First-principles data

| crystal | symmetry | case | method | remark | vibrational wavenumber in the harmonic approximation using a cell with 64 sites and a single k point [cm⁻¹] |
|---|---|---|---|---|---|
| zinc-blende SiGe | F-43m | interstitial Si, an ordered alloy, charge +2, Td symmetry, local vibrational mode: the 2nd highest of 2 found about its light atoms, mostly of atoms other than the defect's Si, 3-fold degenerate, in a phonon gap | RPBE at r2SCAN's lattice | its lab check passed, but had no case like this; further local modes may be missing | 328 |